PW91 predicts that an isolated sheet of Sb$_{2}$STe$_{2}$ has an ionization potential of 5.27 eV.
DFT-LDA gives tetragonal LuPt$_{4}$P$_{2}$ [P4$_{2}$/mnm] a DOS near E$_{F}$ (about ±0.4 eV) of 0.337 states/eV per atom.
DFT (r2SCAN) gives Cs3NbO8 [I-42m] (remark: doubtful) an orientationally averaged effective hole mass (harmonic average) of 5.311 mₑ.
DFT (r2SCAN) predicts that cubic NaLiMn$_{4}$S$_{8}$ [F$\bar{4}$3m] (remark: doubtful: it includes the strain energy of another functional's geometry) has an E$_{form}$ of -0.87 eV per atom.
DFT (r2SCAN) predicts that NiAuSn8 [C222] (+2% biaxial strain in the (001) plane) has a DOS near E$_{F}$ (about ±0.2 eV) of 0.418 states/eV per atom and a mean biaxial stress (tension positive) of 2.071 GPa.
DFT (PBE) predicts that trigonal CSi$_{5}$ [P3m1] has an elastic stiffness coefficient c$_{33}$ of 258.3 GPa and an elastic stiffness coefficient c$_{44}$ of 61.81 GPa.
LDA+U gives orthorhombic CrAlO$_{2}$Cl$_{2}$ [Pmm2] (remark: doubtful) an orientationally averaged effective hole mass (harmonic average) of 1.123 mₑ.
CHGNet 0.3.0+D3(BJ) (machine-learned potential) gives orthorhombic scandium orthoniobate (ScNbO$_{4}$) [Cmmm] an atomic volume of 12.0 Å^3/atom.
MACE-MPA-0 (machine-learned potential) predicts that rhombohedral La1 O6 Ru1 Sr2 [R-3] has an isotropic shear modulus μ (Hill approximation) of 35.23 GPa, a Young's modulus (Voigt–Reuss–Hill average) of 95.89 GPa, an elastic stiffness coefficient c$_{11}$ of 197.9 GPa, an elastic stiffness coefficient c$_{12}$ of 97.97 GPa, an elastic stiffness coefficient c$_{13}$ of 73.99 GPa and an elastic stiffness coefficient c$_{33}$ of 160.0 GPa.
PBE0 predicts that monoclinic NaCrP$_{2}$S$_{7}$ [C2] has a maximum site-projected spin moment of 2.997 μ_B.
DFT (PBEsol) gives L21 CrCo$_{2}$Al (under biaxial strain of +1% in the (111) plane) a lattice parameter a of 5.664 angstrom, a crystallographic density D$_{x}$ of 7.196 g/cm^3, a mean nearest-neighbour (NN) spacing of 2.426 angstrom, a smallest first-neighbour distance of cobalt of 2.425 angstrom, a longest center-to-vertex distance in the Co coordination polyhedron of 2.462 angstrom and a strain along the (111) plane normal of -0.529 %. In experiments on unstrained CrCo2Al (L21, Fm-3m), a = 5.7 Å.
SevenNet-0 (machine-learned potential) predicts that rhombohedral silver gallate (AgGaO$_{2}$) [R3m] (remark: doubtful: it includes the strain energy of another functional's geometry) has an E$_{form}$ of -0.95 eV per atom.
DFT (PBE) predicts that orthorhombic HfTaNb$_{2}$N$_{4}$ [Pmm2] has a DOS near E$_{F}$ (about ±0.2 eV) of 0.340 states/eV per atom.
DFT-LDA predicts that monoclinic WMoSe$_{2}$Te$_{2}$ [Cm] (uniaxial [010] strain of +2.4%, laterally clamped) has an effective mass of electrons of 0.57 mₑ.
rSCAN gives MgZnO2 [P3m1] an E$_{form}$ of -2.26 eV per atom.
r2SCAN+rVV10 predicts that SnVS2Se2 [P-6m2] (remark: doubtful: it includes the strain energy of another functional's geometry) has an E$_{form}$ of -0.43 eV per atom.
PW91 predicts that tetragonal gallium(III) antimonide (GaSb) [I$\bar{4}$m2] has a DOS near E$_{F}$ (about ±0.2 eV) of 0.389 states/eV per atom and a Fermi-surface average of v$_{F}$ of 12.06 10⁵ m/s.
DFT (r2SCAN) gives tetragonal LaSc$_{2}$S$_{4}$I [P4/mmm] an orientationally averaged effective hole mass (harmonic average) of 0.623 mₑ, an isotropic shear modulus μ (Hill approximation) of 15.98 GPa, a Young's modulus (Voigt–Reuss–Hill average) of 43.62 GPa, an elastic stiffness coefficient c$_{11}$ of 89.30 GPa and an elastic stiffness coefficient c$_{12}$ of 56.40 GPa.
DFT-LDA predicts that monoclinic W$_{2}$Mo$_{2}$S$_{3}$Se$_{5}$ [Pm] (remark: doubtful) has an effective mass of electrons of 0.60 mₑ.
DFT-LDA gives HfNbGe2O8 [I-4] a calculated band gap E$_{g}$ of 0.00 eV.
optB86b-vdW gives orthorhombic AlBP$_{2}$ [Pmm2] an orientationally averaged effective hole mass (harmonic average) of 0.522 mₑ.
r2SCAN+SOC predicts that tetragonal Pb$_{6}$SnSe$_{7}$ [I4/mmm] (remark: doubtful: it includes the strain energy of another functional's geometry) has an E$_{form}$ of -0.54 eV per atom.
DFT (PBE) gives tetragonal TaVO$_{5}$ [I4mm] (remark: doubtful: the gap is so narrow that the bands may be crossed or inverted) a calculated band gap E$_{g}$ of 0.09 eV.
DFT (PBEsol) gives VS2 [P-3m1] a DOS near E$_{F}$ (about ±0.2 eV) of 0.677 states/eV per atom and a Fermi-surface average of v$_{F}$ of 3.470 10⁵ m/s.